ZnInTlSiTe4 [No. 23] / PBEsol (remark: doubtful: the cell and its end members may not have kept one structure) / alloy formation enthalpy from the I-42m parent compounds Tl2ZnSiTe4 and In2ZnSiTe4: 1.730 meV/atom